Simulation summary

Task: estimate the r2SCAN+rVV10 with HSE06 band edges result for an iodine atom occupying a tellurium lattice site in 2H-WTe2 (in the growth that favours it most) (remark: further charges may be stable).
Answer: charge-state +1 formation energy (EF at the VB maximum) 1.39 eV and charge-state -1 formation energy (EF at the VB maximum) 3.84 eV